Simulation summary

monoclinic HfZrSeS$_{5}$ [Pm, #6] by rev-vdW-DF2 => enthalpy of formation -1.27 eV/atom
trigonal AlSiTe$_{3}$ [P-31m, #162] by r2SCAN+D4 => enthalpy of formation -0.33 eV/atom
orthorhombic Na$_{2}$CrO$_{4}$ [Cmcm, #63] by DFT-r2SCAN => enthalpy of formation -2.08 eV/atom [measured: formation enthalpy -1334 kJ/mol (298 K)]
rhombohedral Ta$_{6}$Co$_{7}$ [R-3m, #166] by r2SCAN+rVV10 => enthalpy of formation -0.14 eV/atom
tetragonal Tc$_{3}$Co$_{4}$Ge [I4/mmm, #139] by DFT-r2SCAN => enthalpy of formation 0.11 eV/atom
Ca2TaMoO6 [P21/c] by r2SCAN+U => enthalpy of formation -3.10 eV/atom
trigonal Bi$_{4}$As$_{2}$S$_{3}$ [P-3m1, #164] by r2SCAN+rVV10 => enthalpy of formation -0.23 eV/atom
trigonal Sc$_{3}$PtCu$_{2}$ [P-3m1, #164] by DFT-r2SCAN => enthalpy of formation -0.65 eV/atom
NiSi3P4 [I-42m] by DFT-r2SCAN => enthalpy of formation -0.30 eV/atom
orthorhombic HoFeC$_{2}$ [Amm2, #38] by DFT-r2SCAN => enthalpy of formation -0.31 eV/atom
cubic AuBe$_{2}$ [Fd-3m, #227] by DFT-r2SCAN => enthalpy of formation -0.12 eV/atom
cubic Ti$_{6}$IrAu [Pm-3, #200] by DFT-r2SCAN => enthalpy of formation -0.50 eV/atom
tetragonal ordered AlSb$_{0.5}$As$_{0.5}$ [P-4m2, #115] by r2SCAN+rVV10 => enthalpy of formation -0.39 eV/atom
layered LiNbO$_{2}$ by r2SCANh => enthalpy of formation -2.63 eV/atom
Ca3Ga11 [Immm] by r2SCAN+rVV10 => enthalpy of formation -0.41 eV/atom
orthorhombic Cu$_{2}$SiS$_{3}$ [Cmc2$_{1}$, #36] by r2SCAN+rVV10 => enthalpy of formation -0.55 eV/atom
tetragonal Fe$_{3}$Co$_{4}$Ga [P4/mmm, #123] by DFT-r2SCAN => enthalpy of formation -0.24 eV/atom
orthorhombic Zn$_{2}$PN$_{3}$ [Cmc2$_{1}$, #36] by DFT-r2SCAN => enthalpy of formation -0.54 eV/atom
orthorhombic Ho$_{3}$OsO$_{7}$ [C222$_{1}$, #20] by DFT-r2SCAN => enthalpy of formation -3.10 eV/atom
tetragonal LaMgGeSi [I4$_{1}$/amd, #141] by DFT-r2SCAN => enthalpy of formation -0.69 eV/atom
tetragonal Ti$_{2}$VMo$_{2}$ [I4/mmm, #139] by r2SCAN+rVV10 => enthalpy of formation -0.03 eV/atom
tetragonal ThRhSi$_{3}$ [I4mm, #107] by DFT-r2SCAN => enthalpy of formation -0.83 eV/atom
thortveitite (Sc$_{2}$Si$_{2}$O$_{7}$) by DFT-HSE06 => enthalpy of formation -3.33 eV/atom
Sr5Ag2O8 [I4/mmm] by DFT-r2SCAN => enthalpy of formation -2.12 eV/atom
rhombohedral Cu$_{6}$MoO$_{8}$ [R-3, #148] by r2SCAN+U => enthalpy of formation -0.97 eV/atom
tetragonal Gd$_{2}$OsAg [P4/mmm, #123] by DFT-r2SCAN => enthalpy of formation -0.24 eV/atom
orthorhombic CsNdHgSe$_{3}$ [Cmcm, #63] by DFT-HSE06 => enthalpy of formation -1.43 eV/atom
triclinic CuWO4 [P-1] by DFT-r2SCAN => enthalpy of formation -1.80 eV/atom [measured: formation enthalpy -1105 kJ/mol (298 K)]
orthorhombic LiIr$_{3}$ [Imm2, #44] by DFT-r2SCAN => enthalpy of formation -0.20 eV/atom
tetragonal Zn$_{3}$CoFe$_{8}$O$_{16}$ [P-4m2, #115] by DFT-r2SCAN => enthalpy of formation -1.62 eV/atom
β-TaON [P2$_{1}$/c, #14] by optB86b-vdW => enthalpy of formation -2.12 eV/atom
trigonal CaZn$_{7}$O$_{8}$ [P3m1, #156] by DFT-HSE06 => enthalpy of formation -1.69 eV/atom